DFT results

With r2SCAN, we obtain for the trigonal CaMg₂As₂ (202̄1) surface in P3̄m1 a surface energy of 0.80 J m-2. Calculations on Tl6TeS2 in P31m with r²SCAN+rVV10 yield a static k value of 28.6. With r2SCAN, we obtain for GaGeO3 in P-31m an average volume per atom of 12.4 Å3/atom. Calculations on the tetragonal Mo₅Mn (113) surface in P4/mmm with r2SCAN yield a work function of 3.91 eV. Calculations on Zr4BN2 in R-3m with r2SCAN (remark: the magnetic order is undecided) yield a net magnetic moment μ of 0.05 Bohr magnetons per atom. Calculations on trigonal ZnHfN₂ in P3m1 with evGW0 from r²SCAN yield a smallest direct gap from eigenvalue self-consistent GW0 of 3.84 eV. Calculations on Zn2SiO4 in Pbca with HSE06 yield a computed electronic band gap of 4.65 eV. As measured, Zn2SiO4 (willemite, R-3) has a band gap of 5.4 eV. With r2SCAN, we obtain for Cu2GeTe2Se in Cmc21 an enthalpy of formation of -0.14 eV atom⁻¹. With r²SCAN+rVV10, we obtain for the monoclinic Hf₂Se₃ (010) surface in Cc a surface energy of 0.87 J m-2. Calculations on the orthorhombic DyRuB₂ (101) surface in Pnma with r2SCAN yield a work function of 2.50 eV. Calculations on LuCu6O8I in Fm-3m with r²SCAN+U yield a modulus of rigidity of 57 GPa and an elastic modulus of 153 GPa. With HSE06, we obtain for Bi3ScSe6 in R-3 a computed electronic band gap of 1.76 eV. Calculations on cubic ordered LaTe₀.₇₅S₀.₂₅ in Pm3̄m with r²SCAN+rVV10 yield a bulk modulus K of 65 GPa. With r²SCAN+rVV10, we obtain for the tetragonal KBaAg₂Te₄ (001) surface in I4mm a surface energy of 0.40 J m-2. With Boltzmann equation in r²SCAN+U, we obtain for monoclinic MnTi₂O₂(PO₄)₂ in P2₁/c (remark: without scattering by spins) a κ_lat anisotropy ratio (max/min) at 300 K from BTE calculations using r2SCAN with a Hubbard U correction of 1.32, a lowest directional κ_L at 300 K (r2SCAN+U, phonon BTE) of 3.59 W/(m·K), a r2SCAN+U BTE lattice thermal conductivity κ_lat at 300 K, averaged over x, y and z of 4.04 W/(m·K) and a mean phonon thermal conductivity κ_ph at 300 K and 20 nm grain size calculated using r2SCAN with a Hubbard U correction of 2.2 W/(m·K). Calculations on hexagonal Sn₅W₈O₂₂ in P6₃/m with r2SCAN yield a phonon mean free path at 50% cumulative lattice thermal conductivity at 300 K (BTE, r2SCAN) of 78.4 nm and a four-phonon contribution to the total scattering rate of heat-carrying phonons at 300 K (BTE, r2SCAN) of 12.2 %. Calculations on Mg2Cd2Te3Se in C2 with r²SCAN+rVV10 yield a density of 4.75 g cm⁻³, a ΔE vs. competing phases of 42 meV/atom and an energy of cohesion of 2.91 eV atom⁻¹. Calculations on trigonal InSnO₃ in P3̄1m with HSE06 yield a computed smallest direct gap of 2.50 eV. With r²SCAN+U, we obtain for inverse spinel nickel gallium oxide in Imma a frequency of the softest optical mode at the Brillouin-zone center of 147 1/cm. Calculations on orthorhombic RbScF₄ in Cmcm with the Bethe-Salpeter equation (on r²SCAN's bands) yield a BSE binding energy of the lowest singlet exciton of 2.901 eV, an energy of the lowest singlet exciton relative to the lowest triplet of 193.5 meV, a lowest bright exciton oscillator strength for optimally polarised light of 0.3 per nm³, a total oscillator strength density of the lowest-lying bright exciton of 0.11 per nm³, an E(first non-dark singlet) − E(S_1) of 0.000 meV and an energy of the first bright exciton relative to the lowest singlet exciton of 0.000 meV. Calculations on monoclinic Mg₂NbN₃ in P2₁/c with r2SCAN yield a modulus of rigidity of 133 GPa and an elastic modulus of 316 GPa. Calculations on tetragonal Sr₂TeF₂ in I4/mmm with Boltzmann equation in r²SCAN yield a Wigner coherence term as a fraction of the total lattice thermal conductivity at 300 K (r2SCAN, Boltzmann transport) of 2.72 %, a ratio of maximum to minimum directional lattice thermal conductivity at 300 K from the Boltzmann transport equation with the r2SCAN functional of 1.54, a smallest eigenvalue of the κ_L tensor at 300 K (r2SCAN-BTE) of 2.94 W/(m·K), a r2SCAN Boltzmann-equation mean phonon linewidth relative to frequency at 300 K of 2.04 % and a Tr(κ_L)/3 (r2SCAN, T = 300 K) of 3.99 W/(m·K). With r2SCAN, we obtain for the monoclinic Gd₂ZrO₅ (211̄) surface in P2₁/c a surface energy of 0.98 J m-2. Calculations on trigonal Bi₄GaTe₇ in P3̄m1 with r²SCAN+rVV10 yield a plasma frequency anisotropy ω_p,mid/ω_p,max along the principal axes of 1, a total solar absorptance of a smooth, flat surface of 39 %, a visible light transmittance of a film 10 nm thick of 7 %, a Q_LSP (−ε′/ε″) at 633 nm of 0.00, a reflectivity at 633 nm of 60 % and a polarization-dependent reflectance difference (633 nm) of 3 points.